compound, space group, functional, effective valence band density of states (300 K) [cm^-3], valence-band separation E_v1 − E_v2 within the VBM spin channel [eV], splitting between the highest spin-up and highest spin-down valence states [eV]
CuMnCl6, C2/m, r²SCAN+U+rVV10, 2.3e+20, 0.48, 0.37